| compound | case | method | remark | result |
|---|---|---|---|---|
| oxygen vacancy in TiN(001)/a-SiO2/TiN(001) stack with oxygen content raised by 1.7 atoms per nm² | amorphous SiO2 region, 8.5 Å away from the last atomic plane of the electrode at interface 1, bonded to 2×Si, 8.6×10¹³ cm⁻² | LAK | one site in one model | defect charge q for the Fermi level at that of the electrode 0.00 e; number of electrons transferred from the defect to the electrode (Bader) 0.00 |
| interstitial H in a stack of monoclinic HfO2(010) sandwiched between W(110) electrodes | in monoclinic HfO2, 10.2 Å from the outermost electrode plane at interface 2, 9.4×10¹³ cm⁻² | LAK | one site in one model; another charge is nearly as low | defect charge q for the Fermi level at that of the electrode -1 e; number of electrons transferred from the defect to the electrode (Bader) -0.29; charge state of the H atom by Bader charge partitioning -0.56 e |
| oxygen vacancy in TiN(001)/a-Al2O3/TiN(001) stack with oxygen content raised by 5.2 atoms per nm² | amorphous Al2O3 region, 5.9 Å away from the last atomic plane of the electrode at interface 1, bonded to 3×Al, 8.6×10¹³ cm⁻² | DFT (r2SCAN) | one site in one model | defect charge q for the Fermi level at that of the electrode 2 e; number of electrons transferred from the defect to the electrode (Bader) 0.66; d_min(Al–Al) across the vacancy 4.17 Å |
| Al-for-Hf substitution in a monoclinic HfO2(010) stack with TiN(001) electrodes on both sides | interface #1, 5.7 Å from the electrode's outermost atomic layer, in the monoclinic phase of HfO2, CN = 6 (O), 9.4×10¹³/cm² | LAK | one site in one model; includes another atom's leaving its site | defect charge q for the Fermi level at that of the electrode -1 e; number of electrons transferred from the defect to the electrode (Bader) -0.55; charge state of the Al atom by Bader charge partitioning 2.59 e |
| vacancy on an O site in an Mo(110)/a-Al2O3/Mo(110) stack enriched by 6.2 O atoms per square nanometre | amorphous Al2O3 region, 6.0 Å away from the last atomic plane of the electrode at interface 1, bonded to 3×Al, 8.9×10¹³ cm⁻² | DFT (r2SCAN) | one site in one model | defect charge q for the Fermi level at that of the electrode 2 e; d_min(Al–Al) across the vacancy 3.34 Å |
| oxygen vacancy in TaN(001)/a-SiO2/TaN(001) stack with oxygen content raised by 4.0 atoms per nm² | amorphous SiO2 region, 7.6 Å away from the last atomic plane of the electrode at interface 1, bonded to 2×Si, 8.0×10¹³ cm⁻² | hybrid DFT (HSE06) | one site in one model | defect charge q for the Fermi level at that of the electrode 0.00 e; number of electrons transferred from the defect to the electrode (Bader) 0.01; d_min(Si–Si) across the vacancy 2.56 Å |
| F on O's site in a stack of amorphous Al2O3 between TaN(001) electrodes with 4.8 more O per nm² | 8.9 Å from the electrode's outer plane at interface 1, in the amorphous Al2O3, at a site bonded to 3 Al, 8.0×10¹³ per cm² | DFT (r2SCAN) | one site in one model | defect charge q for the Fermi level at that of the electrode 1 e; number of electrons transferred from the defect to the electrode (Bader) 0.39; charge state of the F atom by Bader charge partitioning -0.95 e; shortest bond length of the F atom, to Al 1.79 Å |
| F_O in an amorphous-HfO2 stack with Ti3AlC(001) electrodes on both sides | amorphous HfO2 region, 8.6 Å away from the last atomic plane of the electrode at interface 1, bonded to 3×Hf, 7.2×10¹³ cm⁻² | hybrid DFT (HSE06) | one site in one model; run without spin | defect charge q for the Fermi level at that of the electrode 1 e; number of electrons transferred from the defect to the electrode (Bader) 0.12; shortest bond length of the F atom, to Hf 2.15 Å; charge state of the F atom by Bader charge partitioning -0.82 e |
| Cl_O substitutional defect in the TiN(001)/m-ZrO2(010)/TiN(001) heterostructure with 5.5 O/nm² in excess | interface #1, 10.4 Å from the electrode's outermost atomic layer, in the monoclinic phase of ZrO2, CN = 3 (Zr), 9.2×10¹³/cm² | DFT (r2SCAN) | one site in one model | defect charge q for the Fermi level at that of the electrode 1 e; number of electrons transferred from the defect to the electrode (Bader) 0.38; charge state of the Cl atom by Bader charge partitioning -0.69 e; shortest bond length of the Cl atom, to Zr 2.42 Å |
| interstitial H in a stack of amorphous Al2O3 between W(110) electrodes | 8.7 Å from the electrode's outer plane at interface 1, in the amorphous Al2O3, 8.8×10¹³ per cm² | LAK | one site in one model; another charge is nearly as low | defect charge q for the Fermi level at that of the electrode -1 e |
| N occupying one O lattice site in an orthorhombic-phase Hf0.5Zr0.5O2 stack with W(001) contacts on both sides | 7.5×10¹³ defects/cm² in orthorhombic Hf0.5Zr0.5O2, on sites bonded to 1 Hf and 2 Zr, 9.0 Å from the electrode's outermost atomic layer at interface 2 | hybrid DFT (HSE06) | one site in one model | defect charge q for the Fermi level at that of the electrode -1 e; number of electrons transferred from the defect to the electrode (Bader) -0.21; shortest bond length of the N atom, to Zr 2.01 Å; charge state of the N atom by Bader charge partitioning -1.70 e |
| interstitial H in a stack of monoclinic HfO2(010) sandwiched between Mo(110) electrodes | in monoclinic HfO2, 10.2 Å from the outermost electrode plane at interface 1, 9.4×10¹³ cm⁻² | LAK | one site in one model | defect charge q for the Fermi level at that of the electrode -1 e; number of electrons transferred from the defect to the electrode (Bader) -0.25; charge state of the H atom by Bader charge partitioning -0.56 e |